{"formula": "diamond cubic silicon", "sg": "Fd3̄m", "case": "hydrogen–sulfur complex (Hᵢ–S(Si)), charge 0, spin 1/2, about C3v symmetry, nucleus: S with 3 Si at 2.33 to 2.34 Å, part of the defect, 2.33 Å from the atom with the most spin", "xc": "r2SCAN on HSE06 geometries", "remark": "the cell is far too small for this state; the isotropic part lacks core polarization", "isotropic ³³S hyperfine constant [MHz]": 160, "anisotropic ³³S hyperfine parameter b (A∥ = a + 2b) [MHz]": 2.99}
{"formula": "wurtzite aluminum nitride", "sg": "P6₃mc", "case": "silicon–sulfur complex (Si(Al)–S(N)), charge +1, spin 1/2, about Cs symmetry, nucleus: S with 3 Al at 2.23 to 2.27 Å and 1 Si at 2.30 Å, part of the defect, 2.3 Å from the atom with the most spin", "xc": "PBEsol on HSE06 geometries", "remark": "the isotropic part lacks core polarization", "isotropic ³³S hyperfine constant [MHz]": 1.14, "anisotropic ³³S hyperfine parameter b (A∥ = a + 2b) [MHz]": 0.39}